First-principles data

compound  symmetry  method  result
monoclinic S  Cc  r2SCAN+rVV10  average Bader volume of S 26.9 Å³
tetragonal ScZr<sub>3</sub>Zn<sub>4</sub>  P4/mmm  r²SCAN  DOS(E<sub>F</sub>) 0.57 per eV per atom